Ag$_2$Al (P$\bar{6}$2m), neutral Ag-on-Al antisite (Ag$_\text{Al}$) (site 2 of 2), 27-atom cell | DFT (PBEsol) (remark: doubtful) | DOS within ~0.4 eV of E$_F$ 0.197 states/eV per atom
BaO$_{12}$Sc$_2$Se$_4$ (P$\bar{1}$), neutral interstitial Sc (Sc$_\text{i}$), 38-atom cell | DFT (r2SCAN) | displacement d$_{max}$ of the most displaced host atom 1.075 angstrom
Sc6PtSe5 (C2/m), neutral Se vacancy (site 1 of 3), 36-atom cell | DFT (r2SCAN) | DOS within ~0.4 eV of E$_F$ 0.504 states/eV per atom
tungstia (P6$_3$cm) | HSE12 | theoretical largest energy gap near the Fermi level 3.617 eV | theoretical electronic gap between occupied and empty levels 3.617 eV [experiment: WO3 (P21/c): band gap = 2.75 eV]
Au$_2$NiSb$_6$ (P$\bar{3}$1m) | vdW-DF2 | DOS within ~0.2 eV of E$_F$ 0.401 states/eV per atom
alpha-caesium perrhenate (001) (I4$_1$/amd), 14.7 Å film | r2SCAN+rVV10 | conduction band minimum below the vacuum level 3.2 eV
Br$_3$RbTl (R$\bar{3}$), neutral Tl vacancy defect (v$_\text{Tl}$) (site 2 of 2), 40-atom cell, from the pure elements | rSCAN (remark: doubtful: it includes the strain energy of another functional's geometry) | energy of formation 2.2 eV
Ir$_2$Ni, (001) slab, about 12 Å thick ({110} on the underlying cubic axes), with Pd for the outermost Ir | mBEEF | E$_{vac}$ − E$_F$ 4.1 eV
AgGa$_4$InTe$_8$ (C2) | WC (remark: doubtful: it includes the strain energy of another functional's geometry) | formation energy from the elements -0.3 eV atom⁻¹
GeO$_8$P$_2$Sr (C2/m), Si incorporated on the P sublattice (Si$_\text{P}$), 1 in 8 | hybrid DFT (HSE06) | theoretical largest energy gap near the Fermi level 4.421 eV | theoretical electronic gap between occupied and empty levels 2.019 eV | net spin magnetic moment per cell 1 μB | max. atomic spin moment m$_s$ 0.705 μB
CaGeMg (Pnma) | GW (G₀W₀@r2SCAN) | theoretical E$_{gap}$ 0.3 eV
Rb2CdCl2Br2 (I4/mmm), (100) surface, 10.4 Å film | DFT (LDA) | ionization energy 6.3 eV
AlCoV$_2$ (I4/mmm), neutral vanadium vacancy defect (Va$_\text{V}$) (next to 4 Al, 2 Co and 8 V), 32-atom cell | DFT (PBEsol) | DOS within ~0.4 eV of E$_F$ 0.954 states/eV per atom | degree of spin polarisation around E$_F$ 2.58 % | net spin magnetic moment per cell 3.24 μB | max. atomic spin moment m$_s$ 0.444 μB
Co4PtNiAl2 (C2/m) | DFT (r2SCAN) | DOS within ~0.4 eV of E$_F$ 0.779 states/eV per atom | degree of spin polarisation around E$_F$ -60.53 % | max. atomic spin moment m$_s$ 1.661 μB
As$_4$GaIn$_6$P$_3$ (R3m), Si incorporated on the As sublattice (Si$_\text{As}$) (site 4 of 4), 1 in 16 | DFT (PBEsol) | energy of substitution 1.4 eV
Ba$_4$LaO$_{12}$Ru$_3$ (R$\bar{3}$m), Fe incorporated on the Ru sublattice (Fe$_\text{Ru}$) (site 1 of 2), 1 in 6 | DFT (PBEsol) (remark: not the ground state; doubtful) | energy of substitution -1.0 eV